La₂NSeF in No. 12
functional: HSE06
cell volume per atom: 22 Å³ per atom